Simulation summary

## monoclinic Ir1 Ni2 Pd1 Si8 Ta4 in No. 8
GAM results
remark: doubtful: it includes the strain energy of another functional's geometry
ΔH_mix relative to Ta2PdNiSi4 (Pm) and Ta2IrNiSi4 (Pm): 9.897 meV atom⁻¹